Relaxed structures from a DFT study of the reaction B2H6(g) → BH3* + BH3* (dissociative adsorption; the two halves go to neighbouring atoms of two dimers in one row) at whichever two nearby dimer atoms give the lowest path (bare Ge and bare Ge) on clean Ge(001)-2×1

They can include metastable forms and reference structures, such as a clean host or a free molecule. Learned potentials proposed many of the starting structures, and made any amorphous part.

A slab (B2Ge112H38), relaxed in r2SCAN+rVV10 with the first 64 atoms held:
152
Lattice="16.001 0 0 0 16.001 0 0 0 27.5" pbc="T T F"
H 2 0.829 6
H 6 0.829 6
H 10.001 0.829 6
H 14.001 0.829 6
H 2 3.171 6
H 6 3.171 6
H 10.001 3.171 6
H 14.001 3.171 6
H 2 4.829 6
H 6 4.829 6
H 10.001 4.829 6
H 14.001 4.829 6
H 2 7.171 6
H 6 7.171 6
H 10.001 7.171 6
H 14.001 7.171 6
H 2 8.83 6
H 6 8.83 6
H 10.001 8.83 6
H 14.001 8.83 6
H 2 11.172 6
H 6 11.172 6
H 10.001 11.172 6
H 14.001 11.172 6
H 2 12.83 6
H 6 12.83 6
H 10.001 12.83 6
H 14.001 12.83 6
H 2 15.172 6
H 6 15.172 6
H 10.001 15.172 6
H 14.001 15.172 6
Ge 2 2 7
Ge 6 2 7
Ge 10.001 2 7
Ge 14.001 2 7
Ge 2 6 7
Ge 6 6 7
Ge 10.001 6 7
Ge 14.001 6 7
Ge 2 10.001 7
Ge 6 10.001 7
Ge 10.001 10.001 7
Ge 14.001 10.001 7
Ge 2 14.001 7
Ge 6 14.001 7
Ge 10.001 14.001 7
Ge 14.001 14.001 7
Ge 0 2 8.414
Ge 4 2 8.414
Ge 8.001 2 8.414
Ge 12.001 2 8.414
Ge 0 6 8.414
Ge 4 6 8.414
Ge 8.001 6 8.414
Ge 12.001 6 8.414
Ge 0 10.001 8.414
Ge 4 10.001 8.414
Ge 8.001 10.001 8.414
Ge 12.001 10.001 8.414
Ge 0 14.001 8.414
Ge 4 14.001 8.414
Ge 8.001 14.001 8.414
Ge 12.001 14.001 8.414
Ge 4.064 0 9.824
Ge 7.986 0.003 9.82
Ge 12.064 -0.001 9.825
Ge 15.988 0 9.826
Ge 4.014 4 9.825
Ge 7.938 4 9.824
Ge 12.014 4 9.825
Ge 15.937 4 9.823
Ge 4.064 8 9.824
Ge 7.987 7.999 9.821
Ge 12.065 8.001 9.825
Ge 15.989 8.001 9.825
Ge 4.012 12 9.826
Ge 7.937 12 9.821
Ge 12.014 12 9.824
Ge 15.938 12.001 9.823
Ge 10.028 0.006 11.14
Ge 1.968 3.999 11.143
Ge 9.969 4 11.146
Ge 2.033 8.002 11.146
Ge 10.029 8.001 11.141
Ge 1.966 11.999 11.146
Ge 9.967 12.004 11.14
Ge 2.033 15.999 11.145
Ge 6.033 0.001 11.326
Ge 5.972 4 11.33
Ge 13.97 3.998 11.33
Ge 6.033 7.998 11.326
Ge 14.033 8.001 11.332
Ge 5.971 12.001 11.327
Ge 13.972 12.002 11.328
Ge 14.032 15.997 11.333
Ge 2.002 2 12.534
Ge 10.002 2.002 12.538
Ge 2.002 6 12.532
Ge 10.002 6.002 12.532
Ge 2.001 10.001 12.54
Ge 9.995 10.001 12.525
Ge 2.001 13.999 12.537
Ge 10.001 14.009 12.519
Ge 6.004 1.999 12.79
Ge 14.002 1.998 12.792
Ge 6.004 6 12.791
Ge 14.004 5.999 12.791
Ge 6.01 9.997 12.783
Ge 14.005 10.004 12.792
Ge 6.011 14.003 12.784
Ge 14.002 13.996 12.797
Ge 3.917 1.871 14.127
Ge 11.917 1.864 14.134
Ge 0.088 2.127 14.129
Ge 8.089 2.126 14.132
Ge 0.09 5.869 14.128
Ge 8.092 5.87 14.129
Ge 3.915 6.13 14.126
Ge 11.916 6.124 14.124
Ge 3.927 9.867 14.122
Ge 11.899 9.867 14.099
Ge 0.088 10.132 14.14
Ge 8.091 10.137 14.127
Ge 0.09 13.866 14.138
Ge 8.095 13.864 14.121
Ge 3.926 14.135 14.12
Ge 11.894 14.128 14.098
Ge 3.017 4 14.913
Ge 11.016 3.994 14.919
Ge 0.989 7.999 14.917
Ge 8.989 8.004 14.908
Ge 3.043 12.001 14.901
Ge 0.989 15.998 14.914
Ge 8.992 15.994 14.91
Ge 11.026 12.003 14.969
Ge 3.381 -0.001 15.738
Ge 0.626 3.998 15.742
Ge 8.625 3.999 15.743
Ge 3.382 8.001 15.74
Ge 11.381 8.002 15.721
Ge 0.665 11.999 15.747
Ge 11.381 15.981 15.733
Ge 8.598 12 15.762
H 13.77 12.274 16.483
H 13.021 10.425 16.952
H 11.767 12.048 17.019
B 12.934 11.717 17.114
B 13.303 10.445 18.249
H 14.438 10.116 18.375
H 13.242 11.764 18.386
H 12.412 9.95 18.855

A slab (B2Ge112H38), relaxed in r2SCAN+rVV10 with the first 64 atoms held:
152
Lattice="16.001 0 0 0 16.001 0 0 0 27.5" pbc="T T F"
H 2 0.829 6
H 6 0.829 6
H 10.001 0.829 6
H 14.001 0.829 6
H 2 3.171 6
H 6 3.171 6
H 10.001 3.171 6
H 14.001 3.171 6
H 2 4.829 6
H 6 4.829 6
H 10.001 4.829 6
H 14.001 4.829 6
H 2 7.171 6
H 6 7.171 6
H 10.001 7.171 6
H 14.001 7.171 6
H 2 8.83 6
H 6 8.83 6
H 10.001 8.83 6
H 14.001 8.83 6
H 2 11.172 6
H 6 11.172 6
H 10.001 11.172 6
H 14.001 11.172 6
H 2 12.83 6
H 6 12.83 6
H 10.001 12.83 6
H 14.001 12.83 6
H 2 15.172 6
H 6 15.172 6
H 10.001 15.172 6
H 14.001 15.172 6
Ge 2 2 7
Ge 6 2 7
Ge 10.001 2 7
Ge 14.001 2 7
Ge 2 6 7
Ge 6 6 7
Ge 10.001 6 7
Ge 14.001 6 7
Ge 2 10.001 7
Ge 6 10.001 7
Ge 10.001 10.001 7
Ge 14.001 10.001 7
Ge 2 14.001 7
Ge 6 14.001 7
Ge 10.001 14.001 7
Ge 14.001 14.001 7
Ge 0 2 8.414
Ge 4 2 8.414
Ge 8.001 2 8.414
Ge 12.001 2 8.414
Ge 0 6 8.414
Ge 4 6 8.414
Ge 8.001 6 8.414
Ge 12.001 6 8.414
Ge 0 10.001 8.414
Ge 4 10.001 8.414
Ge 8.001 10.001 8.414
Ge 12.001 10.001 8.414
Ge 0 14.001 8.414
Ge 4 14.001 8.414
Ge 8.001 14.001 8.414
Ge 12.001 14.001 8.414
Ge 4.064 0 9.824
Ge 7.988 0 9.825
Ge 12.063 0 9.824
Ge 15.987 0 9.825
Ge 4.013 4 9.826
Ge 7.938 4.001 9.825
Ge 12.015 3.997 9.82
Ge 15.937 4 9.823
Ge 4.063 8.001 9.823
Ge 7.987 8.001 9.824
Ge 12.065 8.001 9.821
Ge 15.989 8.001 9.826
Ge 4.013 12 9.825
Ge 7.937 12 9.825
Ge 12.014 12.002 9.821
Ge 15.937 12.001 9.823
Ge 2.032 0.001 11.143
Ge 10.032 -0.001 11.146
Ge 1.967 4.002 11.145
Ge 9.974 3.993 11.14
Ge 2.034 8.001 11.146
Ge 10.034 7.996 11.139
Ge 1.967 11.999 11.146
Ge 9.972 11.999 11.142
Ge 6.031 0.002 11.33
Ge 14.029 0 11.331
Ge 5.97 4.004 11.333
Ge 13.968 3.999 11.326
Ge 6.029 8 11.328
Ge 14.03 8 11.327
Ge 5.969 12 11.332
Ge 13.968 12.003 11.326
Ge 1.998 2 12.534
Ge 9.998 1.998 12.539
Ge 1.999 6.002 12.537
Ge 10 5.991 12.518
Ge 1.999 10 12.54
Ge 10.006 9.998 12.525
Ge 1.998 14.001 12.532
Ge 9.999 13.998 12.532
Ge 5.999 2.003 12.791
Ge 13.996 2.001 12.79
Ge 5.999 6.005 12.796
Ge 13.99 5.998 12.784
Ge 5.996 9.997 12.792
Ge 13.991 10.004 12.783
Ge 5.997 14.002 12.791
Ge 13.997 14.001 12.791
Ge 3.912 1.874 14.128
Ge 11.911 1.875 14.133
Ge 0.083 2.13 14.127
Ge 8.083 2.138 14.135
Ge 0.074 5.866 14.12
Ge 8.107 5.875 14.097
Ge 3.911 6.136 14.137
Ge 11.905 6.138 14.122
Ge 3.912 9.87 14.14
Ge 11.91 9.865 14.127
Ge 0.073 10.135 14.122
Ge 8.103 10.135 14.098
Ge 0.084 13.871 14.126
Ge 8.085 13.879 14.124
Ge 3.91 14.133 14.128
Ge 11.909 14.132 14.13
Ge 0.983 0.001 14.913
Ge 8.985 0.007 14.919
Ge 3.011 4.003 14.914
Ge 11.009 4.008 14.91
Ge 0.957 8.001 14.901
Ge 3.012 12.003 14.917
Ge 11.012 11.998 14.909
Ge 8.973 8 14.973
Ge 3.374 0.003 15.742
Ge 11.376 0.002 15.744
Ge 0.618 4.002 15.738
Ge 8.619 4.023 15.733
Ge 3.336 8.002 15.746
Ge 0.619 12 15.74
Ge 8.62 11.999 15.721
Ge 11.402 8.002 15.762
H 6.229 7.691 16.504
H 6.949 9.566 16.924
H 8.234 7.969 17.01
B 7.061 8.28 17.111
B 6.679 9.569 18.222
H 6.773 8.257 18.389
H 5.538 9.875 18.352
H 7.564 10.098 18.808

A slab (B2Ge112H38), relaxed in r2SCAN+rVV10 with the first 64 atoms held:
152
Lattice="16.001 0 0 0 16.001 0 0 0 27.5" pbc="T T F"
H 2 0.829 6
H 6 0.829 6
H 10.001 0.829 6
H 14.001 0.829 6
H 2 3.171 6
H 6 3.171 6
H 10.001 3.171 6
H 14.001 3.171 6
H 2 4.829 6
H 6 4.829 6
H 10.001 4.829 6
H 14.001 4.829 6
H 2 7.171 6
H 6 7.171 6
H 10.001 7.171 6
H 14.001 7.171 6
H 2 8.83 6
H 6 8.83 6
H 10.001 8.83 6
H 14.001 8.83 6
H 2 11.172 6
H 6 11.172 6
H 10.001 11.172 6
H 14.001 11.172 6
H 2 12.83 6
H 6 12.83 6
H 10.001 12.83 6
H 14.001 12.83 6
H 2 15.172 6
H 6 15.172 6
H 10.001 15.172 6
H 14.001 15.172 6
Ge 2 2 7
Ge 6 2 7
Ge 10.001 2 7
Ge 14.001 2 7
Ge 2 6 7
Ge 6 6 7
Ge 10.001 6 7
Ge 14.001 6 7
Ge 2 10.001 7
Ge 6 10.001 7
Ge 10.001 10.001 7
Ge 14.001 10.001 7
Ge 2 14.001 7
Ge 6 14.001 7
Ge 10.001 14.001 7
Ge 14.001 14.001 7
Ge 0 2 8.414
Ge 4 2 8.414
Ge 8.001 2 8.414
Ge 12.001 2 8.414
Ge 0 6 8.414
Ge 4 6 8.414
Ge 8.001 6 8.414
Ge 12.001 6 8.414
Ge 0 10.001 8.414
Ge 4 10.001 8.414
Ge 8.001 10.001 8.414
Ge 12.001 10.001 8.414
Ge 0 14.001 8.414
Ge 4 14.001 8.414
Ge 8.001 14.001 8.414
Ge 12.001 14.001 8.414
Ge 4.064 0 9.823
Ge 7.988 0 9.825
Ge 12.064 0 9.824
Ge 15.987 0.001 9.825
Ge 4.013 4 9.825
Ge 7.938 4 9.825
Ge 12.015 3.997 9.822
Ge 15.936 4 9.823
Ge 4.064 8.001 9.823
Ge 7.988 8.001 9.824
Ge 12.063 8.001 9.823
Ge 15.988 8.001 9.825
Ge 4.013 12.001 9.825
Ge 7.938 12 9.825
Ge 12.015 12.001 9.822
Ge 15.937 12.001 9.823
Ge 2.033 0.001 11.143
Ge 10.033 -0.001 11.146
Ge 1.966 4.001 11.144
Ge 9.973 3.995 11.142
Ge 2.034 8.001 11.145
Ge 10.033 7.997 11.145
Ge 1.967 12 11.145
Ge 9.972 11.997 11.144
Ge 6.031 0.003 11.33
Ge 14.03 0.001 11.33
Ge 5.97 4.003 11.33
Ge 13.969 4 11.327
Ge 6.03 8.001 11.328
Ge 14.03 8 11.327
Ge 5.97 12 11.33
Ge 13.969 12.002 11.328
Ge 1.998 2.001 12.534
Ge 9.999 1.997 12.539
Ge 1.998 6.001 12.534
Ge 9.995 5.991 12.523
Ge 1.999 10.001 12.537
Ge 10.003 10 12.533
Ge 1.998 14.002 12.531
Ge 10.001 13.997 12.53
Ge 6 2.003 12.791
Ge 13.997 2.001 12.79
Ge 5.999 6.003 12.792
Ge 13.99 5.999 12.787
Ge 5.997 10 12.791
Ge 13.994 10.002 12.785
Ge 5.996 14.003 12.789
Ge 13.999 14.002 12.79
Ge 3.912 1.873 14.128
Ge 11.912 1.876 14.133
Ge 0.083 2.129 14.127
Ge 8.083 2.142 14.135
Ge 0.077 5.868 14.122
Ge 8.101 5.874 14.1
Ge 3.911 6.133 14.13
Ge 11.904 6.14 14.123
Ge 3.913 9.872 14.134
Ge 11.913 9.86 14.129
Ge 0.079 10.131 14.124
Ge 8.097 10.137 14.105
Ge 0.085 13.871 14.126
Ge 8.086 13.889 14.119
Ge 3.91 14.133 14.127
Ge 11.912 14.134 14.128
Ge 0.984 0 14.913
Ge 8.987 0.014 14.921
Ge 3.011 4.003 14.913
Ge 11.009 4.009 14.908
Ge 0.97 7.999 14.906
Ge 3.011 12.003 14.913
Ge 11.024 11.997 14.904
Ge 8.955 8 14.988
Ge 3.375 0.003 15.741
Ge 11.379 0.003 15.744
Ge 0.619 4.001 15.739
Ge 8.62 4.023 15.735
Ge 3.356 8 15.74
Ge 0.619 12 15.739
Ge 8.632 12.013 15.708
Ge 11.395 8.001 15.764
H 8.26 7.75 16.908
H 6.272 8.237 17.233
H 7.666 9.722 17.162
B 7.419 8.47 17.424
B 8.023 9.75 18.44
H 9.199 9.868 18.535
H 7.693 8.478 18.695
H 7.249 10.441 19.016

A slab (B2Ge112H40), relaxed in r2SCAN+rVV10 with the first 64 atoms held:
154
Lattice="16.001 0 0 0 16.001 0 0 0 27.5" pbc="T T F"
H 2 0.829 6
H 6 0.829 6
H 10.001 0.829 6
H 14.001 0.829 6
H 2 3.171 6
H 6 3.171 6
H 10.001 3.171 6
H 14.001 3.171 6
H 2 4.829 6
H 6 4.829 6
H 10.001 4.829 6
H 14.001 4.829 6
H 2 7.171 6
H 6 7.171 6
H 10.001 7.171 6
H 14.001 7.171 6
H 2 8.83 6
H 6 8.83 6
H 10.001 8.83 6
H 14.001 8.83 6
H 2 11.172 6
H 6 11.172 6
H 10.001 11.172 6
H 14.001 11.172 6
H 2 12.83 6
H 6 12.83 6
H 10.001 12.83 6
H 14.001 12.83 6
H 2 15.172 6
H 6 15.172 6
H 10.001 15.172 6
H 14.001 15.172 6
Ge 2 2 7
Ge 6 2 7
Ge 10.001 2 7
Ge 14.001 2 7
Ge 2 6 7
Ge 6 6 7
Ge 10.001 6 7
Ge 14.001 6 7
Ge 2 10.001 7
Ge 6 10.001 7
Ge 10.001 10.001 7
Ge 14.001 10.001 7
Ge 2 14.001 7
Ge 6 14.001 7
Ge 10.001 14.001 7
Ge 14.001 14.001 7
Ge 0 2 8.414
Ge 4 2 8.414
Ge 8.001 2 8.414
Ge 12.001 2 8.414
Ge 0 6 8.414
Ge 4 6 8.414
Ge 8.001 6 8.414
Ge 12.001 6 8.414
Ge 0 10.001 8.414
Ge 4 10.001 8.414
Ge 8.001 10.001 8.414
Ge 12.001 10.001 8.414
Ge 0 14.001 8.414
Ge 4 14.001 8.414
Ge 8.001 14.001 8.414
Ge 12.001 14.001 8.414
Ge 4.067 -0.001 9.824
Ge 7.996 0.005 9.829
Ge 12.066 -0.001 9.827
Ge 4.007 3.997 9.822
Ge 7.932 4.001 9.825
Ge 11.996 4.009 9.837
Ge 15.94 3.997 9.817
Ge 4.053 7.997 9.821
Ge 7.975 7.998 9.817
Ge 12.053 7.993 9.823
Ge 15.986 8.002 9.825
Ge 4.013 12.002 9.824
Ge 7.95 12.001 9.822
Ge 12.035 12.009 9.811
Ge 15.947 12.001 9.824
Ge 15.99 15.998 9.828
Ge 1.965 3.997 11.146
Ge 10.013 8.035 11.135
Ge 9.999 12.049 11.116
Ge 2.037 15.996 11.146
Ge 10.04 0.006 11.158
Ge 9.944 4.036 11.181
Ge 2.027 8.004 11.151
Ge 1.972 11.997 11.153
Ge 5.963 3.979 11.325
Ge 13.972 3.982 11.316
Ge 6.021 7.992 11.322
Ge 14.021 8.008 11.324
Ge 5.974 12.001 11.317
Ge 13.983 12.009 11.327
Ge 6.035 15.989 11.327
Ge 14.033 15.975 11.334
Ge 2.009 1.997 12.535
Ge 10.01 2.02 12.549
Ge 1.991 5.999 12.531
Ge 10.05 10.05 12.457
Ge 2.009 13.999 12.542
Ge 10.037 14.017 12.546
Ge 9.958 6.062 12.569
Ge 2.016 9.999 12.552
Ge 6.004 1.982 12.794
Ge 14.027 1.982 12.778
Ge 5.962 5.978 12.772
Ge 14.033 5.987 12.755
Ge 5.988 9.997 12.764
Ge 14.015 10.007 12.783
Ge 6.014 13.991 12.79
Ge 13.983 13.988 12.822
Ge 8.139 10.17 13.954
Ge 11.961 1.786 14.13
Ge 3.92 1.853 14.136
Ge 0.1 2.112 14.129
Ge 8.099 2.063 14.131
Ge 0.086 5.862 14.135
Ge 11.932 5.963 14.059
Ge 3.893 6.119 14.131
Ge 0.088 10.134 14.134
Ge 11.898 10.053 14.065
Ge 0.089 13.856 14.132
Ge 8.103 13.851 14.117
Ge 11.879 14.036 14.146
Ge 3.927 14.119 14.129
Ge 8.005 5.782 14.19
Ge 3.931 9.86 14.152
Ge 11.013 3.865 14.923
Ge 3.011 3.981 14.916
Ge 0.976 8.001 14.909
Ge 3.039 11.992 14.935
Ge 9.028 15.95 14.924
Ge 0.997 15.98 14.916
Ge 8.855 8.08 14.956
Ge 11.325 7.989 15.29
Ge 11.207 12.01 15.374
H 6.265 7.763 15.578
Ge 8.686 11.941 15.613
Ge 0.619 3.984 15.746
Ge 11.413 15.933 15.736
Ge 3.388 15.983 15.75
Ge 8.639 3.902 15.768
Ge 3.366 7.984 15.757
Ge 0.635 11.996 15.757
B 7.204 7.148 15.984
H 8.054 7.916 16.575
H 7.097 6.216 16.715
H 11.648 7.982 16.792
H 11.88 11.962 16.759
H 6.442 11.597 16.883
B 7.567 11.627 17.346
H 7.981 10.55 17.719
H 7.805 12.557 18.076

A slab (B2Ge112H38), relaxed in r2SCAN+rVV10 with the first 64 atoms held:
152
Lattice="16.001 0 0 0 16.001 0 0 0 27.5" pbc="T T F"
H 2 0.829 6
H 6 0.829 6
H 10.001 0.829 6
H 14.001 0.829 6
H 2 3.171 6
H 6 3.171 6
H 10.001 3.171 6
H 14.001 3.171 6
H 2 4.829 6
H 6 4.829 6
H 10.001 4.829 6
H 14.001 4.829 6
H 2 7.171 6
H 6 7.171 6
H 10.001 7.171 6
H 14.001 7.171 6
H 2 8.83 6
H 6 8.83 6
H 10.001 8.83 6
H 14.001 8.83 6
H 2 11.172 6
H 6 11.172 6
H 10.001 11.172 6
H 14.001 11.172 6
H 2 12.83 6
H 6 12.83 6
H 10.001 12.83 6
H 14.001 12.83 6
H 2 15.172 6
H 6 15.172 6
H 10.001 15.172 6
H 14.001 15.172 6
Ge 2 2 7
Ge 6 2 7
Ge 10.001 2 7
Ge 14.001 2 7
Ge 2 6 7
Ge 6 6 7
Ge 10.001 6 7
Ge 14.001 6 7
Ge 2 10.001 7
Ge 6 10.001 7
Ge 10.001 10.001 7
Ge 14.001 10.001 7
Ge 2 14.001 7
Ge 6 14.001 7
Ge 10.001 14.001 7
Ge 14.001 14.001 7
Ge 0 2 8.414
Ge 4 2 8.414
Ge 8.001 2 8.414
Ge 12.001 2 8.414
Ge 0 6 8.414
Ge 4 6 8.414
Ge 8.001 6 8.414
Ge 12.001 6 8.414
Ge 0 10.001 8.414
Ge 4 10.001 8.414
Ge 8.001 10.001 8.414
Ge 12.001 10.001 8.414
Ge 0 14.001 8.414
Ge 4 14.001 8.414
Ge 8.001 14.001 8.414
Ge 12.001 14.001 8.414
Ge 4.065 0 9.82
Ge 7.992 0 9.828
Ge 12.071 -0.001 9.822
Ge 15.996 0 9.821
Ge 4.003 3.998 9.823
Ge 7.934 4.001 9.827
Ge 11.99 4.008 9.841
Ge 15.93 3.999 9.822
Ge 4.057 7.996 9.822
Ge 7.986 8.002 9.826
Ge 12.061 7.995 9.827
Ge 15.989 8 9.823
Ge 4.014 12 9.824
Ge 7.942 12.001 9.823
Ge 12.036 12.009 9.81
Ge 15.946 12 9.823
Ge 2.037 -0.001 11.145
Ge 10.043 0.021 11.147
Ge 1.958 3.999 11.145
Ge 2.03 8.001 11.147
Ge 9.996 12.039 11.112
Ge 9.941 4.053 11.189
Ge 10.029 8.026 11.153
Ge 1.973 11.995 11.15
Ge 5.961 3.981 11.321
Ge 13.961 3.997 11.326
Ge 6.023 7.986 11.324
Ge 14.032 7.993 11.324
Ge 5.972 11.988 11.326
Ge 13.98 11.997 11.325
Ge 6.029 15.996 11.324
Ge 14.042 15.997 11.32
Ge 2.004 1.999 12.536
Ge 10.011 2.02 12.54
Ge 1.986 6 12.534
Ge 2.007 9.996 12.547
Ge 10.024 10.061 12.484
Ge 2.008 13.999 12.533
Ge 10.007 14.014 12.532
Ge 9.963 6.066 12.61
Ge 5.999 1.987 12.793
Ge 14.013 1.991 12.779
Ge 5.967 5.973 12.776
Ge 13.99 5.993 12.786
Ge 5.982 9.981 12.778
Ge 14.005 9.994 12.778
Ge 5.987 13.994 12.778
Ge 14.017 13.999 12.781
Ge 8.12 10.098 13.999
Ge 11.941 1.839 14.126
Ge 3.915 1.856 14.135
Ge 0.089 2.121 14.127
Ge 8.096 2.09 14.123
Ge 0.07 5.865 14.127
Ge 3.893 6.117 14.129
Ge 11.914 6.112 14.142
Ge 11.92 9.837 14.107
Ge 0.08 10.124 14.126
Ge 0.096 13.864 14.125
Ge 8.071 13.883 14.103
Ge 3.913 14.116 14.131
Ge 11.933 14.121 14.116
Ge 8.005 5.807 14.205
Ge 3.917 9.848 14.151
Ge 3.005 3.984 14.914
Ge 11.039 3.957 14.896
Ge 0.967 7.994 14.911
Ge 3.023 11.983 14.924
Ge 11.094 11.98 14.909
Ge 0.992 15.993 14.912
Ge 9 15.975 14.924
Ge 8.978 8.054 15.042
H 6.259 7.845 15.448
Ge 8.654 11.955 15.557
Ge 0.612 3.993 15.742
Ge 0.623 11.993 15.743
Ge 3.382 15.986 15.75
Ge 11.397 15.977 15.747
Ge 8.669 3.923 15.751
Ge 3.357 7.976 15.759
Ge 11.422 7.976 15.783
B 7.148 7.185 15.893
H 6.94 6.243 16.596
H 7.978 7.9 16.562
H 6.72 11.839 17.253
B 7.908 11.848 17.501
H 8.354 10.799 17.905
H 8.318 12.845 18.044

A slab (B2Ge112H38), relaxed in r2SCAN+rVV10 with the first 64 atoms held:
152
Lattice="16.001 0 0 0 16.001 0 0 0 27.5" pbc="T T F"
H 2 0.829 6
H 6 0.829 6
H 10.001 0.829 6
H 14.001 0.829 6
H 2 3.171 6
H 6 3.171 6
H 10.001 3.171 6
H 14.001 3.171 6
H 2 4.829 6
H 6 4.829 6
H 10.001 4.829 6
H 14.001 4.829 6
H 2 7.171 6
H 6 7.171 6
H 10.001 7.171 6
H 14.001 7.171 6
H 2 8.83 6
H 6 8.83 6
H 10.001 8.83 6
H 14.001 8.83 6
H 2 11.172 6
H 6 11.172 6
H 10.001 11.172 6
H 14.001 11.172 6
H 2 12.83 6
H 6 12.83 6
H 10.001 12.83 6
H 14.001 12.83 6
H 2 15.172 6
H 6 15.172 6
H 10.001 15.172 6
H 14.001 15.172 6
Ge 2 2 7
Ge 6 2 7
Ge 10.001 2 7
Ge 14.001 2 7
Ge 2 6 7
Ge 6 6 7
Ge 10.001 6 7
Ge 14.001 6 7
Ge 2 10.001 7
Ge 6 10.001 7
Ge 10.001 10.001 7
Ge 14.001 10.001 7
Ge 2 14.001 7
Ge 6 14.001 7
Ge 10.001 14.001 7
Ge 14.001 14.001 7
Ge 0 2 8.414
Ge 4 2 8.414
Ge 8.001 2 8.414
Ge 12.001 2 8.414
Ge 0 6 8.414
Ge 4 6 8.414
Ge 8.001 6 8.414
Ge 12.001 6 8.414
Ge 0 10.001 8.414
Ge 4 10.001 8.414
Ge 8.001 10.001 8.414
Ge 12.001 10.001 8.414
Ge 0 14.001 8.414
Ge 4 14.001 8.414
Ge 8.001 14.001 8.414
Ge 12.001 14.001 8.414
Ge 4.064 0 9.82
Ge 7.992 0 9.828
Ge 12.07 -0.002 9.822
Ge 15.996 0 9.821
Ge 4.003 3.998 9.823
Ge 7.934 4.001 9.827
Ge 11.99 4.008 9.841
Ge 15.93 3.999 9.822
Ge 4.057 7.996 9.822
Ge 7.985 8.002 9.826
Ge 12.061 7.994 9.827
Ge 15.989 8 9.823
Ge 4.014 12 9.824
Ge 7.942 12.001 9.823
Ge 12.036 12.009 9.809
Ge 15.946 12 9.823
Ge 2.037 -0.001 11.145
Ge 10.043 0.02 11.146
Ge 1.958 3.999 11.146
Ge 2.03 8.001 11.148
Ge 9.996 12.039 11.111
Ge 9.941 4.052 11.189
Ge 10.028 8.025 11.152
Ge 1.973 11.995 11.15
Ge 5.961 3.981 11.322
Ge 13.961 3.997 11.326
Ge 6.023 7.986 11.324
Ge 14.032 7.993 11.325
Ge 5.972 11.989 11.326
Ge 13.98 11.998 11.325
Ge 6.029 15.996 11.324
Ge 14.041 15.997 11.321
Ge 2.004 1.999 12.536
Ge 10.012 2.02 12.54
Ge 1.986 5.999 12.534
Ge 2.007 9.996 12.547
Ge 10.023 10.061 12.483
Ge 2.008 13.999 12.533
Ge 10.007 14.014 12.531
Ge 9.963 6.065 12.61
Ge 5.999 1.987 12.793
Ge 14.014 1.991 12.779
Ge 5.966 5.974 12.776
Ge 13.99 5.993 12.786
Ge 5.982 9.981 12.778
Ge 14.005 9.994 12.778
Ge 5.987 13.994 12.778
Ge 14.017 13.999 12.782
Ge 8.12 10.099 13.997
Ge 11.942 1.841 14.126
Ge 3.915 1.856 14.136
Ge 0.09 2.121 14.128
Ge 8.096 2.09 14.123
Ge 0.07 5.864 14.127
Ge 3.893 6.117 14.129
Ge 11.913 6.112 14.142
Ge 11.92 9.839 14.106
Ge 0.08 10.124 14.126
Ge 0.096 13.864 14.126
Ge 8.071 13.883 14.102
Ge 3.913 14.116 14.131
Ge 11.932 14.122 14.116
Ge 8.005 5.808 14.205
Ge 3.917 9.848 14.151
Ge 3.005 3.983 14.915
Ge 11.039 3.958 14.895
Ge 0.966 7.993 14.911
Ge 3.024 11.983 14.923
Ge 11.093 11.981 14.91
Ge 0.992 15.993 14.913
Ge 9 15.975 14.923
Ge 8.977 8.055 15.042
H 6.257 7.836 15.458
Ge 8.651 11.955 15.557
Ge 0.612 3.993 15.742
Ge 0.624 11.992 15.744
Ge 11.397 15.978 15.746
Ge 8.669 3.922 15.751
Ge 3.357 7.976 15.759
Ge 11.421 7.979 15.781
Ge 3.382 15.986 15.75
B 7.152 7.184 15.901
H 6.955 6.244 16.609
H 7.981 7.907 16.562
H 6.682 11.842 17.206
B 7.864 11.84 17.485
H 8.29 10.782 17.888
H 8.266 12.829 18.046
